Calculations on a surface O atom (bonded to Ru, and to C of the adsorbate; 0.8 Å above the adsorbate-free surface's top heavy atom) beside reacted dicobalt hexacarbonyl tert-butylacetylene (split into C12H9Co2O6 (on O and Ru) and H (on Ru)) on Ru(0001) surface with a 1/4 ML p(2×2) oxygen adlayer in hcp hollow sites (adsorbate coverage of 0.57 per nm²) with r2SCAN+rVV10 (remark: other products may be lower) yield a r(O-Ru) of 2.13 Å and a surface–adsorbate O–C bond length of 1.29 Å.
Calculations on an O atom (bonded to Ru) of intact adsorbed RuO4 on Pd(111) (clean surface) (adsorbate coverage of 0.95 per nm²) with r2SCAN+rVV10 yield a r(O-Ru) of 1.69 Å and a vertical distance above the highest heavy atom of the adsorbate-free surface of 4.4 Å.